Calculated properties

formula	space group	functional	result
Na4CeNp3N8	R-3m	DFT (r2SCAN)	μ_0M 0.24 T; spin polarization at E_F 100 %
Sr₂MnFeO₆	Fm3̄m	r2SCAN+U	μ_0M 0.76 T; spin polarization at E_F -21 %
Hf3V3N	Fd-3m	DFT (r2SCAN)	μ_0M 0.010 T; spin polarization at E_F -28 %
Ca₄ZnGa₂	R3̄m	DFT (r2SCAN)	μ_0M 0.035 T; spin polarization at E_F -43 %
Hf₂Ni₃Zn₂	R3̄m	DFT (r2SCAN)	μ_0M 0.053 T; spin polarization at E_F 35 %
BaLa₃(BO₃)₄	R32	DFT (r2SCAN)	μ_0M 0.039 T; spin polarization at E_F -93 %
Ni₄PdPt	C2/m	DFT (r2SCAN)	μ_0M 0.62 T; spin polarization at E_F -77 %
KCr₂Cl₆	P3̄1m	r2SCAN+U+rVV10	μ_0M 0.35 T
CuZn3W4O16	P2	r2SCAN+U	μ_0M 0.044 T
Sc₅Sb	P6̄2m	DFT (r2SCAN)	μ_0M 0.086 T; spin polarization at E_F 6 %
CaCrIn₅	P4/mmm	DFT (r2SCAN)	μ_0M 0.24 T; spin polarization at E_F -2 %
Fe₂Pd₈Cu	C2/m	DFT (r2SCAN)	μ_0M 0.67 T; spin polarization at E_F -65 %